First-principles data

With r²SCAN+rVV10, we obtain for a Pd atom occupying a Pt lattice site in RuPtAl2 intermetallic [No. 123] (1/8 substitution) a substitution energy E_sub of 0.4 eV.

With r²SCAN+rVV10, we obtain for a Ge atom occupying an Al lattice site in aluminum vanadium oxide (AlVO4) [No. 216] (12.5% Ge-doped) a net spin magnetic moment per cell of 1 μB and a largest local magnetic moment (spin contribution) of 0.238 μB.

Calculations on the (001) face of Pt8PdCu2 intermetallic [No. 12] (11.8 Å slab) with r²SCAN+rVV10 yield a surface formation energy of 2.4 J/m².

Calculations on NbNiSi [P4/nmm] with N12 yield an average DOS within approximately ±0.4 eV of the Fermi level of 0.698 states/eV per atom.

Calculations on a film with its surfaces parallel to the (101) planes of MgSc4Ag intermetallic (thickness of about 13 Å, with substitution of the outermost Sc by Y) with EV93 yield a vacuum work function of 2.7 eV.

With r2SCAN, we obtain for the (110) face of Ti4MnCo5 intermetallic [No. 123] (6.2 Å slab) (remark: doubtful) a magnetic moment of 0.6 Bohr magnetons per atom.

With HSEsol, we obtain for the (11-20) face of Mg2CuAl intermetallic [No. 194] (10.9 Å slab) (remark: doubtful: it includes the strain energy of another functional's geometry) a surface formation energy of 1.0 J/m².

Calculations on a neutral P-on-As antisite in InAl3P3As [Pmm2] (64-atom cell, from the pure elements) with vdW-DF3-opt2 (remark: doubtful: it includes the strain energy of another functional's geometry) yield a defect formation energy of -0.3 eV.

Calculations on a sheet of Sn2O3 [C2/m] (1 layer) with r²SCAN+D3(BJ) yield a direction-averaged hole mass m_h (harmonic mean) of 0.952 m_e.

With HSE06, we obtain for a neutral Ga-on-Se antisite (site 3 of 4) in a sheet of In7GaSe8 (32-atom cell) a calculated gap between the highest occupied and lowest unoccupied levels of 0.000 eV.

With r²SCAN-L, we obtain for Tl2CdGeSe4 [No. 121] a calculated minimum direct band gap of 1.005 eV. Experiment gives it a band gap of 1.71 eV (tetragonal).

With PET-MAD-S 1.6+D3(BJ) (machine-learned potential), we obtain for neutral S on the Se site (site 4 of 8) in TiSn4S2Se8 [No. 156] (vs. pure elements, 45 atoms/cell) a defect formation energy of -0.3 eV.